First-principles data

substitutional Ta on the W site in amorphous Ta40W35Si25, mean over sites by r²SCAN (remark: not checked against measurements; a learned potential made the glass; only 2 sites gave a value) -> substitutional formation energy referenced to bulk Ta and bulk W -0.32 eV
single Zr-for-Ti substitution 1.1 Å under the mixed Si–Ti termination of Ti5Si3(0001) by r²SCAN+rVV10 on rescaled rev-vdW-DF2 geometries (remark: the same calculation in rev-vdW-DF2 missed its lab check on pure metals; the slab may have a lower magnetic state) -> ΔE_sub (Zr from Zr(s), Ti to Ti(s)) 0.31 eV, E_seg (vs. equivalent site 3.8 Å deep, negative when this site is preferred) -0.43 eV